a Pca2_1 HfO2 (001) slab in vacuum (6 cation layers) (polar axis c, 1×2 cell, with 2 × (OH⁻ added on the positive face and H⁺ added on the negative face), doped with 1 Nb for Hf and 1 N for O per 52 Å² cell, dopants in the outermost cation layer at the polarization's positive face) was studied in r2SCAN on r2SCAN+rVV10 geometries (remark: the same calculation in r2SCAN+rVV10 missed its lab check; includes a lasting rearrangement of the host), where its segregation energy from the film's middle (negative if favorable) equals -1.262 eV per Nb.